Simulation summary

crystal & space group & system & method & calculated smallest direct gap [eV] & observed \\
\hline
trigonal ordered In₀.₅Sc₀.₅N & P3m1, no. 156 & using the InAlN₂ cell parameters & HSE03 & 2.789 & - \\
TlI & Fm-3m & - & DFT-PBE & 2.215 & TlI (Cmcm): band gap 2.8 eV \\
InAl2N3 & P3m1 & +3% biaxial strain in the (0001) plane, other dimensions held & r2SCAN+rVV10 & 1.542 & - \\
cubic Li₂S & - & strained +3% in shear between [110] and [001] & GW (G0W0@PBE) & 5.994 & - \\